Calculated properties

At the PET-OMat-S (machine-learned potential) level, a neutral vacancy on the bismuth sublattice (site 1 of 2) in Bi1 S1 Sc1 Te2 (space group R3m, No. 160) (vs. pure elements, 30 atoms/cell) (remark: doubtful: it includes the strain energy of another functional's geometry) shows an E_f of 0.73 eV.
According to PBE+D3(BJ), a neutral Se vacancy (site 2 of 2) in Pt3TeS3Se2 (space group Cm) (27-atom cell, from the pure elements) has an E_f of 1.82 eV.
According to r²SCAN, rock-salt LuS (space group Fm-3m) has a mean density of states in a window of roughly ±0.4 eV centred on EF of 0.376 states/eV per atom and a highest phonon frequency at q = 0 for the cell used in the calculation of 302.9 cm-1.
According to GGA-PBEsol, the Ge1 Si5 Ta3(001) surface (space group C2, No. 5) (13.3 Å thick layer) has a mean density of states in a window of roughly ±0.2 eV centred on EF of 0.621 states/eV per atom.